Simulation summary

In8Al2P8BiSb [Pm], ε_biax = +1% in the (010) plane by vdW-DF2 -> energy relative to the unstrained structure 1.699 meV per atom, mean in-plane normal stress in the tension-positive convention 0.918 GPa
BN [P-6m2], ε_[1-100] = +3%, uniaxial by GFN1-xTB (tight binding) -> energy relative to the unstrained structure 19.20 meV per atom, tension-positive uniaxial stress 21.91 GPa